| crystal | system | method | remark | enthalpy of mixing from the two-dimensional end members YCl and YI of the same structure type [meV/atom] |
|---|---|---|---|---|
| Y3I2Cl | nanosheet | MACE-MPA-0 (machine-learned potential) | doubtful: the cell and its end members may not have kept one structure | -1.715 |